Relaxed structures from a DFT study of interstitial O near the interface of Al2O3 on Si(001)

They can include metastable forms and reference structures, such as a clean host or a free molecule. Learned potentials proposed many of the starting structures, and made any amorphous part.

A periodic cell (Al108H8O187Si208, charge -2), relaxed in HSE06:
511
Lattice="10.8885 10.8885 0 -10.8885 10.8885 0 0.0498 0.3116 31.9149" pbc="T T T"
O 1.384 4.17 0.142
O 3.871 7.011 0.151
O -6.923 7.08 0.163
O 1.443 15.146 0.182
O -1.437 12.428 0.26
Si -4.932 10.416 0.53
Si 5.988 10.409 0.457
Si 8.315 13.461 0.549
Si 0.201 5.25 0.611
Si -5.831 5.92 0.552
Si 5.011 5.909 0.562
Si -0.263 11.364 0.599
Si -2.656 13.455 0.62
Si 0.183 16.15 0.551
Si -0.248 0.451 0.696
Si 2.764 8.081 0.747
Si 7.683 8.731 0.695
Si -3.191 8.767 0.695
Si 2.505 3.132 0.785
Si -7.92 8.233 0.762
Si 2.534 14.06 0.777
Si 4.141 9.657 1.796
Si 6.812 12.208 1.835
Si 1.307 17.834 1.838
Si -1.403 4.14 1.907
Si -4.144 6.977 1.869
Si 6.705 6.966 1.871
Si -1.376 9.684 1.863
Si 9.443 9.695 1.905
Si -4.143 12.229 1.903
Si -1.416 15.054 1.888
Si 1.357 1.517 2.033
Si 4.05 4.311 2.034
Si 1.304 6.816 2.018
Si -6.633 9.653 2.027
Si 1.346 12.427 1.952
Si 4.072 15.239 2.026
Si -2.748 5.585 3.193
Si -0.043 8.286 3.233
Si 2.777 11.02 3.179
Si -5.458 13.701 3.228
Si 5.475 13.715 3.168
Si -2.763 16.477 3.185
Si -0.022 19.2 3.204
Si 5.383 8.305 3.295
Si -8.099 11.013 3.28
Si -2.706 11.009 3.323
Si -0.054 13.751 3.319
Si 2.659 16.553 3.339
Si -0.065 2.841 3.367
Si 2.669 5.563 3.438
Si -5.395 8.262 3.408
Si 8.147 11.024 3.357
Si 1.378 9.661 4.548
Si -4.082 4.199 4.567
Si -1.399 6.939 4.607
Si -9.523 9.652 4.589
Si 4.091 12.396 4.572
Si -4.087 15.092 4.573
Si 1.325 15.128 4.646
Si -1.402 17.842 4.574
Si -1.39 1.483 4.716
Si 1.317 4.182 4.729
Si -6.834 6.957 4.704
Si 4.059 6.961 4.693
Si -4.034 9.645 4.708
Si 6.775 9.629 4.661
Si -6.808 12.403 4.658
Si -1.374 12.384 4.678
Si 0.019 0.112 5.99
Si 2.707 2.83 6.042
Si -2.747 2.884 6.01
Si -5.444 5.549 5.967
Si -0.035 5.599 6.01
Si 5.45 5.562 5.968
Si -8.186 8.328 6.018
Si -2.701 8.276 6.042
Si 2.695 8.332 5.997
Si 8.159 8.286 5.996
Si -5.435 11.031 6.009
Si 0.03 11.008 5.957
Si 5.428 11.042 5.982
Si 2.72 13.746 5.955
Si -2.739 13.766 5.994
Si -0.032 16.499 5.978
Si 4.088 4.222 7.34
Si 6.804 6.916 7.349
Si -1.317 9.662 7.343
Si 4.068 9.678 7.348
Si 9.537 9.652 7.338
Si 1.37 12.377 7.329
Si -1.371 15.125 7.346
Si 4.082 15.094 7.324
Si 1.354 1.464 7.384
Si -1.378 4.231 7.372
Si -4.092 6.91 7.356
Si 1.352 6.959 7.357
Si -6.812 9.675 7.367
Si -4.08 12.401 7.367
Si 6.792 12.394 7.359
Si 1.345 17.841 7.355
Si -0.012 2.851 8.717
Si -2.724 5.584 8.735
Si 2.738 5.588 8.695
Si -5.445 8.295 8.707
Si 0.016 8.323 8.724
Si 5.442 8.303 8.693
Si -8.169 11.009 8.742
Si -2.685 11.027 8.696
Si 2.715 11.025 8.714
Si 8.188 11.027 8.696
Si -0.002 13.743 8.689
Si -5.448 13.769 8.71
Si 5.431 13.763 8.707
Si -2.715 16.473 8.722
Si 2.735 16.465 8.686
Si 0.001 19.206 8.715
Si 1.37 4.223 10.041
Si -4.049 9.658 10.044
Si 6.83 9.657 10.044
Si -6.8 12.393 10.048
Si 4.082 12.389 10.044
Si 1.368 15.106 10.035
Si -1.362 1.492 10.1
Si -4.083 4.217 10.075
Si -6.793 6.925 10.073
Si 4.102 6.935 10.073
Si -1.356 6.977 10.061
Si -9.537 9.656 10.104
Si 1.363 9.67 10.099
Si -1.347 12.386 10.089
Si -4.073 15.111 10.072
Si -1.358 17.86 10.061
Si 2.716 2.845 11.397
Si -5.387 5.603 11.45
Si 0.017 5.611 11.376
Si 5.506 5.607 11.446
Si 2.734 8.291 11.427
Si 8.179 8.315 11.446
Si -5.392 11.059 11.369
Si 5.49 11.058 11.369
Si -2.739 13.741 11.442
Si 2.712 13.729 11.394
Si 8.14 13.74 11.449
Si 0.016 16.494 11.374
Si 2.727 19.167 11.429
Si -2.704 8.317 11.45
Si 0.002 11.024 11.482
Si 10.885 11.02 11.484
Si -1.375 4.285 12.705
Si -6.732 9.676 12.669
Si 4.157 9.68 12.678
Si -6.751 15.061 12.697
Si 4.131 15.057 12.697
Si -1.374 15.171 12.707
Si 1.377 1.512 12.814
Si 1.357 6.929 12.786
Si -4.082 12.367 12.837
Si 1.378 12.399 12.819
Si 6.799 12.364 12.839
Si 1.353 17.81 12.789
Si -4.012 6.957 12.857
Si -1.389 9.677 12.858
Si 9.491 9.675 12.855
Si -4.013 17.847 12.859
Si 2.803 5.516 14.011
Si 2.799 16.399 14.014
Si -0.071 2.939 14.057
Si -5.384 8.419 14.105
Si 5.505 8.42 14.109
Si -8.05 10.986 14.059
Si 2.839 10.986 14.069
Si -0.071 13.826 14.062
Si -2.629 5.568 14.227
Si -0.027 8.274 14.173
Si 5.422 13.748 14.169
Si -5.458 13.751 14.17
Si -2.632 16.453 14.227
Si -0.036 19.16 14.166
Si -2.758 11.034 14.277
Si 8.125 11.033 14.278
Si -6.756 6.963 15.258
Si 4.137 6.961 15.263
Si 1.424 4.183 15.357
Si -9.47 9.668 15.356
Si 1.427 9.665 15.372
Si 1.421 15.069 15.365
Si -1.41 1.651 15.515
Si -1.409 12.538 15.521
Si -4.07 15.079 15.532
Si 6.817 15.077 15.52
Si -6.801 12.354 15.554
Si 4.082 12.359 15.562
Si -1.301 6.936 15.685
Si -4.135 9.681 15.715
Si 6.748 9.684 15.72
Si -1.309 17.823 15.679
Si 0.445 0.6 16.404
Si 0.444 11.485 16.412
Si 2.144 2.278 16.559
Si -5.205 5.898 16.631
Si 5.683 5.899 16.647
Si 2.669 8.13 16.623
Si 2.139 13.167 16.572
Si 2.658 19.025 16.607
Si 0.513 5.8 16.759
Si 0.505 16.693 16.756
Si -2.922 8.101 17.028
Si 7.963 8.101 17.024
Si -2.943 13.615 17.045
Si 7.943 13.618 17.035
Si -5.296 11.321 17.095
Si 5.587 11.328 17.103
O 1.553 17.91 17.136
O 1.56 7.015 17.151
O -4.039 6.899 17.26
O -4.048 17.797 17.281
O -3.926 12.271 17.508
O 6.96 12.276 17.505
H 0.129 0.305 17.829
H 4.9 5.346 17.766
O -7.312 8.728 17.778
O 3.597 8.701 17.799
H 0.126 11.188 17.835
H 4.909 16.233 17.757
O 2.194 2.359 18.218
O 0.446 5.036 18.204
O 2.187 13.246 18.229
O 0.431 15.937 18.202
O -2.604 3.369 18.448
O -2.379 8.751 18.395
O 8.524 8.76 18.377
O -2.604 14.243 18.464
O -5.691 11.26 18.725
O 5.192 11.275 18.734
Al 1.088 3.633 19.251
O -9.382 10.045 19.273
O 1.511 10.044 19.28
Al -9.257 11.751 19.291
Al 1.62 11.754 19.302
Al 1.049 14.528 19.256
Al -7.14 8.274 19.434
Al -3.859 11.773 19.418
Al 7.033 11.783 19.415
O -5.437 7.64 19.544
Al 3.752 8.273 19.462
O 2.527 4.68 19.588
O 5.45 7.619 19.621
O -2.103 11.492 19.608
O 8.792 11.508 19.595
O 2.489 15.562 19.601
O 0.363 2.058 19.679
Al 1.18 6.057 19.747
O 0.338 12.947 19.665
O -2.969 5.634 19.839
O -5.448 15.611 19.819
O 5.391 15.616 19.812
Al 1.168 16.946 19.756
Al -2.238 9.632 19.943
Al 8.662 9.632 19.924
O -2.939 16.505 19.87
Al -4.637 6.171 19.997
O 2.262 7.485 19.997
O 2.261 18.372 19.977
Al -3.233 3.791 20.134
O -0.182 7.209 20.079
Al -4.596 17.055 20.059
O -0.179 18.11 20.097
Al -3.234 14.668 20.152
O -3.983 10.159 20.312
O 6.928 10.16 20.29
O -4.295 13.192 20.307
O 6.591 13.209 20.291
Al 0.876 8.793 20.359
Al -6.43 11.083 20.415
Al 4.446 11.115 20.429
Al 0.873 19.684 20.352
O -7.964 11.948 20.494
O 2.901 11.954 20.518
Al -1.044 1.607 20.621
Al 3.934 4.446 20.574
O 0.312 4.682 20.569
Al -1.046 12.482 20.632
Al 3.897 15.323 20.583
O 0.255 15.587 20.564
Al -1.76 6.649 20.685
O -6.591 9.389 20.694
O 4.305 9.415 20.696
Al -1.732 17.509 20.727
O -0.699 9.629 20.796
O -0.702 20.534 20.792
Al -4.846 8.684 20.98
Al 6.047 8.728 20.976
O -1.8 3.145 21.126
O -2.783 8.121 21.089
O -2.779 18.997 21.082
O -1.809 14.006 21.156
O -6.723 13.937 21.616
O 4.147 13.923 21.619
O -4.79 6.689 21.729
O 6.147 6.626 21.8
O -5.649 11.631 21.91
O 5.282 11.627 21.905
O -0.261 0.943 22.037
O 3.453 5.51 22.003
O -0.224 11.82 22.02
Al -8.03 12.802 22.049
O 6.96 14.973 22.017
O 3.418 16.402 21.997
Al -0.416 4.479 22.138
O 1.401 9.213 22.115
Al 2.8 12.827 22.067
Al -5.013 13.399 22.064
Al 5.875 13.404 22.054
O -3.934 14.953 22.051
O 1.389 20.107 22.098
O -1.781 5.7 22.201
Al -0.389 15.308 22.169
O -1.768 16.563 22.247
O 1.534 14.056 22.342
O 1.578 3.13 22.368
Al -0.231 10.046 22.513
Al -0.24 20.93 22.514
Al -6.221 6.493 22.722
O -4.656 9.147 22.74
O 6.27 9.16 22.733
Al 4.696 6.477 22.767
Al -2.527 3.145 22.936
Al -2.647 8.457 22.904
Al 8.232 8.457 22.892
Al -4.209 10.936 22.892
Al 6.724 10.954 22.901
O -3.515 12.57 22.903
O 7.42 12.577 22.858
Al 2.215 4.66 22.97
O 0.769 5.637 23.026
Al -2.536 14.013 22.964
Al 2.212 15.544 23.002
Al -3.638 5.586 23.08
Al -3.623 16.469 23.111
O 0.753 16.5 23.07
O -6.902 7.98 23.246
O -0.856 8.312 23.18
O -2.503 10.245 23.165
O 8.416 10.236 23.227
O -0.868 19.187 23.164
O 4.034 7.978 23.261
O -8.693 11.787 23.301
O 2.179 11.8 23.33
O -0.78 3.2 23.401
Al -8.457 8.78 23.403
Al 2.486 8.811 23.407
O -0.795 14.032 23.439
Al 0.469 1.837 23.473
Al 0.442 12.656 23.552
Al 0.081 7.02 23.944
O -3.213 7.14 23.936
O 5.365 13.643 23.924
O 5.531 16.466 23.908
O -5.584 13.628 23.964
O -5.364 16.458 23.992
Al 0.037 17.886 23.957
O -3.208 18.052 23.964
O -0.162 10.866 24.229
O -0.086 21.702 24.234
O -2.9 4.364 24.285
Al -5.899 9.187 24.264
Al 5.032 9.214 24.284
O -2.895 15.24 24.306
O 3.02 4.164 24.436
O 3.067 14.992 24.405
O -5.158 10.839 24.475
O 5.824 10.857 24.496
O 1.532 7.868 24.573
O 3.301 9.833 24.638
O 1.478 18.752 24.572
O -7.687 9.768 24.71
Al -6.104 15.101 24.716
Al 4.822 15.114 24.683
Al -1.78 10.535 24.788
Al 9.175 10.522 24.833
Al -8.756 11.338 25.06
Al 2.239 11.362 25.123
Al -5.803 12.318 25.085
Al 5.156 12.35 25.07
O 1.06 2.084 25.251
O -0.571 6.117 25.309
O 1.115 12.961 25.279
O -0.624 17.071 25.364
Al -1.983 5.073 25.575
Al -3.478 7.693 25.631
O -5.171 8.287 25.611
O -2.379 9.078 25.561
Al -1.982 15.952 25.603
Al 7.433 7.689 25.662
O 5.744 8.311 25.663
O 8.557 9.091 25.679
O -7.441 12.463 25.655
O 3.535 12.491 25.663
Al 2.359 3.141 25.833
Al 2.374 14.065 25.87
O -2.48 11.503 26.095
O 8.626 11.573 26.146
Al 2.017 8.415 26.238
Al 2.042 19.364 26.19
O 1.56 10.178 26.439
O -9.424 10.263 26.446
O 4.642 15.387 26.424
O 1.887 15.908 26.422
O -3.152 16.978 26.434
O -3.061 6.147 26.46
O 5.958 13.004 26.507
O -6.362 15.246 26.488
O 1.888 4.87 26.598
O -5.037 12.921 26.57
O 3.519 18.384 26.733
O -0.989 4.229 26.803
O 3.5 7.436 26.776
O -0.998 15.119 26.816
Al 0.311 5.703 26.881
Al 0.329 16.665 26.911
Al 3.431 16.637 26.978
Al 3.434 5.705 27.066
O 0.788 7.453 27.133
Al 7.4 12.296 27.148
Al -2.686 9.823 27.239
Al -3.554 12.29 27.19
O 0.845 18.458 27.177
Al -5.659 8.148 27.405
Al 5.247 8.12 27.446
Al 8.26 9.755 27.352
O -3.606 8.338 27.574
Al 4.76 13.825 27.64
O 2.906 13.974 27.642
O 7.33 8.259 27.673
O -1.015 9.716 27.739
O -8.11 13.759 27.713
Al -6.143 13.774 27.705
Al -10.461 10.876 27.758
Al 0.546 10.707 27.858
Al -1.204 13.814 27.949
O -0.925 20.616 27.94
Al -1.195 3.014 28.027
O 7.097 10.889 28.131
O -0.362 12.308 28.077
Al -3.202 6.675 28.19
O -3.836 10.915 28.217
O 7.995 13.546 28.201
O -2.93 13.563 28.171
Al -3.185 17.44 28.169
O -0.242 1.547 28.345
O 5.71 6.548 28.293
O -5.111 6.65 28.32
Al -0.212 8.256 28.365
O 4.768 9.436 28.409
O -6.172 9.457 28.37
O -1.358 17.711 28.479
Al -0.217 19.018 28.476
O 0.641 16.118 28.635
O 0.518 5.246 28.666
O -1.412 7.05 28.719
O 4.657 12.346 28.747
Al 1.92 4.204 28.789
O 3.34 5.278 28.835
O -6.433 12.264 28.812
Al 2.083 15.129 28.801
O 3.392 16.331 28.776
O 1.72 11.572 28.886
O 5.645 14.772 28.922
O -9.081 10.958 28.964
Al -8.161 12.439 28.959
O -5.265 14.691 28.971
O 0.939 9.308 29.116
Al -5.408 10.767 29.14
Al 5.53 10.792 29.12
O -2.837 5.252 29.253
O -2.818 16.06 29.279
Al 5.017 5.418 29.433
Al 5.045 16.381 29.394
Al -3.583 14.522 29.543
Al 7.303 14.579 29.514
Al 3.11 12.377 29.59
O -0.747 14.262 29.605
Al -0.937 16.179 29.57
O -0.94 3.542 29.713
Al -1.027 5.471 29.656
Al 0.436 12.806 29.683
O 1.679 2.731 29.866
O 1.945 13.791 29.947
O 0.524 19.518 29.9
Al 0.001 2.106 30.183
Al -9.505 9.965 30.403
Al 1.769 10.259 30.397
O 6.043 10.923 30.781
O 3.21 11.181 30.823
O -5.206 10.895 30.871
O 0.355 11.462 30.969
O 5.5 16.49 31.044
O -10.488 11.366 31.061
O -5.413 16.46 31.067
O -0.562 16.828 31.133
O -0.515 6.054 31.209
H 8.186 8.644 31.246
H -2.771 8.68 31.219
O -3.385 14.084 31.173
O 7.532 14.122 31.151
O 1.798 8.997 31.601
O -8.327 9.608 31.559
H -7.544 13.679 31.622
H 3.483 13.772 31.677
O -1.146 1.99 31.908
